First-principles data

Task: estimate the PET-OMat-S+D3(BJ) (machine-learned potential) result for Ga3PAs2 [#186].
Answer: atomic volume 22.0 A^3/atom